Simulation summary

Calculations on the initial uptake of dicarbonyl(cyclopentadienyl)cobalt with no inhibitor on pristine TiN(100) against an amorphous SiO2 surface carrying 4.1 OH groups per nm² (precursor at 10 Pa) with transition-state theory on optB88-vdW//r2SCAN+rVV10 (no better than guessing on published processes) (remark: r2SCAN+rVV10 missed its lab check on sticking probabilities; first steps on ideal surfaces, not a film's selectivity; one patch of a glass that a learned potential made; the slab has a lower form; this approach missed its lab check on selectivity; uptake on SiO2 may be too low; uptake on TiN(100) may be too high) yield a log10 of the uptake rate on TiN(100) over that on SiO2 (150 °C) of 14.1 and a log10 of the uptake rate on TiN(100) over that on SiO2 (250 °C) of 12.3.